formula & symmetry & case & method & remark & result \\
\hline
tetragonal Sr2Se3 & I4_1md & - & SOGGA & - & G_Hill 19.01 GPa; E_Hill 49.28 GPa; elastic modulus C11 77.95 GPa; elastic modulus C12 6.26 GPa; elastic modulus C13 29.50 GPa \\
tetragonal SnCuSc2 & P4/mmm & - & SevenNet-0 (machine-learned potential) & doubtful: it relaxed to a cell whose proportions differ from the given one's by over 8% & lowest q = 0 optical phonon frequency ν_opt (minus sign if imaginary) 58.88 cm^-1 \\
rock-salt TaC & Fm-3m & - & HISS & - & computed energy gap 0.00 eV \\
YCu2Ga3 & P6/mmm & - & r2SCAN meta-GGA & - & density ρ 7.290 g/cc; mean distance to the closest neighbouring atom 2.613 Å; lattice constant a 5.260 Å; unit cell dimension c 4.041 Å; avg. NN distance at the Cu site (6 neighbors) 2.528 Å \\
Rb2AcLaSe4 & P2/m & - & SevenNet-l3i5 (machine-learned potential) & without LO-TO splitting & highest-frequency Γ mode without LO–TO splitting 136 cm^-1 \\
orthorhombic WNb2ZrP4 & Pmm2 & - & optB86b-vdW & - & mean density of states in a window of roughly ±0.2 eV centred on E_F 0.385 states/eV per atom \\
tetragonal Sn3Au4 & I4/mmm & - & r2SCAN meta-GGA & - & formation enthalpy 0.02 eV per atom \\
rhombohedral CuMg2Ba & R3m & - & MS-PBEl & doubtful: it includes the strain energy of another functional's geometry & formation enthalpy 0.01 eV per atom \\
trigonal Rb2CsAt3 & P-3m1 & (0001) in-plane biaxial strain of +1%, no out-of-plane cell relaxation & MS0 & - & strain energy 0.653 meV atom⁻¹; mean in-plane normal stress in the tension-positive convention 0.192 GPa \\
orthorhombic Al4Ga3InLa2 & Amm2 & uniaxial [001] strain of -1.6% & r2SCAN meta-GGA & - & mean density of states in a window of roughly ±0.2 eV centred on E_F 0.491 states/eV per atom; strain energy 1.231 meV atom⁻¹; axial stress under uniaxial loading (tensile positive) -1.114 GPa \\
tetragonal Ga2AgLiS4 & I-42m & - & r2SCAN meta-GGA & - & lowest q = 0 optical phonon frequency ν_opt (minus sign if imaginary) 60.37 cm^-1 \\
LaSc3O6 & R3 & - & GGA-PBEsol & - & volume 12.5 Å³ per atom \\
monoclinic Ti2MoHfSi4 & Pm & - & GGA-PBEsol & - & volume 14.8 Å³ per atom \\
tetragonal GaCaN & P4/nmm & - & r2SCAN meta-GGA & - & formation enthalpy -0.87 eV per atom \\
Ca3SnTe4 & Pm-3m & - & PET-OMAD-S (machine-learned potential) & - & B_0 42 GPa \\
tetragonal CdSiP2 & I-42d & - & r2SCAN meta-GGA & without LO-TO splitting & highest-frequency Γ mode without LO–TO splitting 477 cm^-1 \\